{"formula": "wurtzite AlN", "sg": "P63mc", "case": "on the r2SCAN structure", "xc": "r²SCAN with independent particles and G0W0's gap", "electronic permittivity": 3.78, "observed": "electronic permittivity 4.6"}